Calculated properties

W5NbRh2 (space group P-4m2)
functional: r²SCAN+SOC
electronic DOS in a window of about ±0.2 eV centered on the Fermi energy: 1.083 states/eV per atom

B2 VRu (space group Pm-3m), -1% biaxial strain in the (111) plane
functional: HISS
electronic DOS in a window of about ±0.2 eV centered on the Fermi energy: 0.922 states/eV per atom
mean carrier speed at the Fermi energy: 4.895 10⁵ m/s
energy difference ΔE with respect to the unstrained lattice: -8.496 meV per atom
mean in-plane stress σ$_{∥}$ (positive = tensile): 0.166 GPa

Cr3Si-type Ta$_{3}$Pt
functional: r²SCAN
electronic DOS in a window of about ±0.2 eV centered on the Fermi energy: 1.116 states/eV per atom

hafnium diarsenide (space group P4/nmm)
functional: OFR2
electronic DOS in a window of about ±0.2 eV centered on the Fermi energy: 0.316 states/eV per atom